First-principles data

La2ScAlO6 (P4/mmm) by PBE => volume 12.2 Å³/atom